DFT results

When Y7Pd2S2 (Imm2, #44) is calculated with PET-OMat-S (machine-learned potential) (remark: without LO-TO splitting), the highest optical phonon frequency at Γ is 239 cm^-1.